{"formula": "YPt2B2C", "sg": "I4/mmm", "case": "+2% uniaxial strain along [001]", "xc": "PBEsol", "near-Fermi-level density of states (DOS, window half-width ≈ 0.2 eV) [states/eV per atom]": 0.372, "E_strain [meV atom⁻¹]": 4.971, "uniaxial tensile stress (negative in compression) [GPa]": 6.276}
{"formula": "molybdenum phosphide (MoP2)", "sg": "Cmc21, orthorhombic", "xc": "PBEsol", "near-Fermi-level density of states (DOS, window half-width ≈ 0.2 eV) [states/eV per atom]": 0.165}
{"formula": "Na-Ca-Ga compound NaCa2Ga4", "sg": "Immm, orthorhombic", "xc": "r2SCAN", "near-Fermi-level density of states (DOS, window half-width ≈ 0.2 eV) [states/eV per atom]": 0.363}
{"formula": "magnesium aluminum boride (MgAlB4)", "sg": "P6/mmm, hexagonal", "xc": "mBEEF", "near-Fermi-level density of states (DOS, window half-width ≈ 0.2 eV) [states/eV per atom]": 0.090}
{"formula": "Ba-Ru-Ga compound BaRu2Ga5", "sg": "Immm, orthorhombic", "case": "biaxially strained by -0.5% in the (001) plane", "xc": "r2SCAN", "near-Fermi-level density of states (DOS, window half-width ≈ 0.2 eV) [states/eV per atom]": 0.518}
{"formula": "CuInGe2O6", "sg": "R3", "case": "on the lattice of CuInSi2O6", "xc": "PBEsol", "near-Fermi-level density of states (DOS, window half-width ≈ 0.2 eV) [states/eV per atom]": 0.371}
{"formula": "Er2NO", "sg": "R-3m", "xc": "BEEF-vdW", "remark": "not the ground state", "near-Fermi-level density of states (DOS, window half-width ≈ 0.2 eV) [states/eV per atom]": 2.514, "average band velocity magnitude at E_F [10⁵ m/s]": 0.459, "spin polarization around the Fermi energy [%]": -97.44, "largest atomic spin magnetic moment [μB]": 2.507}
{"formula": "hafnium zirconium boride (HfZrB2)", "sg": "P4/mmm, tetragonal", "case": "lattice fixed to that of HfZrC2", "xc": "r2SCAN", "near-Fermi-level density of states (DOS, window half-width ≈ 0.2 eV) [states/eV per atom]": 0.484, "average band velocity magnitude at E_F [10⁵ m/s]": 7.414}
{"formula": "AsTe", "sg": "Fm-3m", "case": "+0.5% uniaxial strain along [001]", "xc": "PBEsol+SOC", "near-Fermi-level density of states (DOS, window half-width ≈ 0.2 eV) [states/eV per atom]": 0.506, "average band velocity magnitude at E_F [10⁵ m/s]": 15.11, "E_strain [meV atom⁻¹]": 0.254, "uniaxial tensile stress (negative in compression) [GPa]": 0.683}
{"formula": "NbGeO4", "sg": "Cmmm, orthorhombic", "xc": "SCAN", "near-Fermi-level density of states (DOS, window half-width ≈ 0.2 eV) [states/eV per atom]": 0.233}
{"formula": "manganese aluminum carbide (Mn5Al2C3)", "sg": "R-3m, rhombohedral", "xc": "PBEsol", "near-Fermi-level density of states (DOS, window half-width ≈ 0.2 eV) [states/eV per atom]": 0.610, "spin polarization around the Fermi energy [%]": -17.96, "largest atomic spin magnetic moment [μB]": 2.008}
{"formula": "barium silicide (Ba3Si4)", "sg": "Immm, orthorhombic", "case": "lattice fixed to that of Ba3Ge4", "xc": "PBEsol", "near-Fermi-level density of states (DOS, window half-width ≈ 0.2 eV) [states/eV per atom]": 0.590}
{"formula": "Hf-Ru-Zn compound Hf4Ru3Zn", "sg": "P4/mmm, tetragonal", "xc": "vdW-DF-cx", "near-Fermi-level density of states (DOS, window half-width ≈ 0.2 eV) [states/eV per atom]": 0.275}
{"formula": "Mn-Ni-Sn compound MnNiSn4", "sg": "P4/mmm, tetragonal", "xc": "r2SCAN", "remark": "not the ground state", "near-Fermi-level density of states (DOS, window half-width ≈ 0.2 eV) [states/eV per atom]": 0.388, "spin polarization around the Fermi energy [%]": 7.45, "largest atomic spin magnetic moment [μB]": 3.753}
{"formula": "Mn-Co compound MnCo7", "sg": "Fm-3m, cubic", "case": "biaxially strained by +1% in the (110) plane", "xc": "r2SCAN", "near-Fermi-level density of states (DOS, window half-width ≈ 0.2 eV) [states/eV per atom]": 0.590, "spin polarization around the Fermi energy [%]": -54.21, "largest atomic spin magnetic moment [μB]": 3.268}
{"formula": "Sr2Rh4NiSn3", "sg": "P-4m2", "xc": "r2SCAN", "near-Fermi-level density of states (DOS, window half-width ≈ 0.2 eV) [states/eV per atom]": 0.577}
{"formula": "Cr4BC", "sg": "I422", "xc": "AM05", "near-Fermi-level density of states (DOS, window half-width ≈ 0.2 eV) [states/eV per atom]": 0.843}
{"formula": "lead titanium hydride (PbTiH4)", "sg": "R-3m, rhombohedral", "xc": "PBEsol", "near-Fermi-level density of states (DOS, window half-width ≈ 0.2 eV) [states/eV per atom]": 0.305}
{"formula": "Y-Ag-Zn compound Y4Ag3Zn", "sg": "P4/mmm, tetragonal", "case": "biaxially strained by +1% in the (001) plane", "xc": "PBEsol", "near-Fermi-level density of states (DOS, window half-width ≈ 0.2 eV) [states/eV per atom]": 0.727, "E_strain [meV atom⁻¹]": 0.974, "average of the two in-plane principal stresses (tension taken as positive) [GPa]": 0.907}
{"formula": "AgNi6Au", "sg": "P4/mmm", "xc": "SOGGA", "near-Fermi-level density of states (DOS, window half-width ≈ 0.2 eV) [states/eV per atom]": 1.568, "spin polarization around the Fermi energy [%]": -74.01, "largest atomic spin magnetic moment [μB]": 0.519}
{"formula": "Y2BiO2", "sg": "I4/mmm", "xc": "rMS-RPBEl", "near-Fermi-level density of states (DOS, window half-width ≈ 0.2 eV) [states/eV per atom]": 0.119}
{"formula": "Ni-Al compound Ni2Al3", "sg": "I4/mmm, tetragonal", "xc": "rSCAN", "near-Fermi-level density of states (DOS, window half-width ≈ 0.2 eV) [states/eV per atom]": 0.248}
{"formula": "L12 NiPt3", "xc": "LDA (VWN)", "near-Fermi-level density of states (DOS, window half-width ≈ 0.2 eV) [states/eV per atom]": 1.613, "spin polarization around the Fermi energy [%]": -41.54, "largest atomic spin magnetic moment [μB]": 0.673}
{"formula": "Hf2Co6B", "sg": "Fm-3m", "case": "-1.5% biaxial strain in the (001) plane", "xc": "PBEsol", "near-Fermi-level density of states (DOS, window half-width ≈ 0.2 eV) [states/eV per atom]": 0.824, "spin polarization around the Fermi energy [%]": 6.97, "largest atomic spin magnetic moment [μB]": 0.315, "E_strain [meV atom⁻¹]": 6.062, "average of the two in-plane principal stresses (tension taken as positive) [GPa]": -5.771}
{"formula": "strontium copper oxide (SrCu2O3)", "sg": "Cmmm, orthorhombic", "case": "+1.2% [001]/[010] shear strain", "xc": "MVS", "near-Fermi-level density of states (DOS, window half-width ≈ 0.2 eV) [states/eV per atom]": 0.301}
{"formula": "Pt2AgIn4", "sg": "R-3m", "xc": "r2SCAN", "near-Fermi-level density of states (DOS, window half-width ≈ 0.2 eV) [states/eV per atom]": 0.400, "arithmetic mean of the Voigt and Reuss shear moduli [GPa]": 22.13, "VRH Young's modulus [GPa]": 61.05, "C11 [GPa]": 102.6, "C12 [GPa]": 73.17, "C13 [GPa]": 67.57}
{"formula": "ReNCl", "sg": "P4/nmm, tetragonal", "xc": "OFR2", "near-Fermi-level density of states (DOS, window half-width ≈ 0.2 eV) [states/eV per atom]": 0.551, "spin polarization around the Fermi energy [%]": -5.78, "largest atomic spin magnetic moment [μB]": 0.728}
{"formula": "nickel selenide (NiSe2)", "sg": "P-3m1, trigonal", "xc": "HSE06", "near-Fermi-level density of states (DOS, window half-width ≈ 0.2 eV) [states/eV per atom]": 0.356, "average band velocity magnitude at E_F [10⁵ m/s]": 5.026}
{"formula": "TiSTe", "sg": "P3m1", "case": "+2.4% biaxial strain in the (0001) plane", "xc": "r2SCAN+D3(BJ)", "near-Fermi-level density of states (DOS, window half-width ≈ 0.2 eV) [states/eV per atom]": 0.379, "E_strain [meV atom⁻¹]": 10.15, "average of the two in-plane principal stresses (tension taken as positive) [GPa]": 2.952}
{"formula": "Pb2HgSeTe2", "sg": "Imm2, orthorhombic", "xc": "HSE06", "near-Fermi-level density of states (DOS, window half-width ≈ 0.2 eV) [states/eV per atom]": 0.204}
{"formula": "Ba2Au4Zn3Ga", "sg": "P-4m2", "xc": "MN12-SX", "near-Fermi-level density of states (DOS, window half-width ≈ 0.2 eV) [states/eV per atom]": 0.384}
{"formula": "Rh-Tl-Al compound Rh5TlAl4", "sg": "P4/mmm, tetragonal", "xc": "PBEsol", "near-Fermi-level density of states (DOS, window half-width ≈ 0.2 eV) [states/eV per atom]": 0.270, "arithmetic mean of the Voigt and Reuss shear moduli [GPa]": 75.31, "VRH Young's modulus [GPa]": 199.2, "C11 [GPa]": 332.4, "C12 [GPa]": 107.4, "C13 [GPa]": 132.1}